Calculated properties

Compound, System, Method, Remark, Fermi-referenced Ir 4f7/2 XPS binding energy calibrated to a single measured peak [eV], Ir 4f7/2 binding energy shift relative to the substrate peak [eV]
bare Ir(111), "surface Ir atom (bonded to 9 Ir, and to F of the adsorbate; level with the adsorbate-free surface's top heavy atom) beside reacted SF4 (split into F3S (on Ir) and F (on Ir)), coverage 0.98 per nm²", PBEsol ΔSCF on r2SCAN+rVV10 geometries, "its lab check passed, but had no case like this; other products may be lower", 60.96, 0.15